Calculated properties

r2SCAN predicts that NbSe$_{7}$F$_{48}$ (space group R$\bar{3}$, no. 148) has a volume per atom of 14.4 Å³ per atom.